{"formula": "SnCd6Sb", "sg": "P4/mmm, tetragonal", "case": "point defect Al_Sn, site fraction 1/4", "xc": "revPBE", "remark": "doubtful: it includes the strain energy of another functional's geometry", "substitution energy [eV]": 0.36}
{"formula": "ordered In0.5Al0.5P", "sg": "P-4m2, tetragonal", "case": "point defect Cd_Al, site fraction 1/8", "xc": "LAK", "remark": "doubtful: it includes the strain energy of another functional's geometry", "substitution energy [eV]": 1.99}
{"formula": "Al4CuIr", "sg": "I422, tetragonal", "case": "point defect Cd_Al, site fraction 1/16", "xc": "LAK", "remark": "doubtful: it includes the strain energy of another functional's geometry", "substitution energy [eV]": 1.09}
{"formula": "orthorhombic BaSi2", "case": "point defect P_Si (site 3 of 3), site fraction 1/16", "xc": "PBE", "substitution energy [eV]": -0.29}